Calculated properties

Task: estimate the r2SCAN result for a Σ13(510) grain boundary in Cu with S in hole 1 and its tight atom taken out, in a 2-fold cell.
Answer: average segregation energy per defect -0.876 eV, grain boundary expansion 0.490 Å and specific resistance 0.333 fΩ m²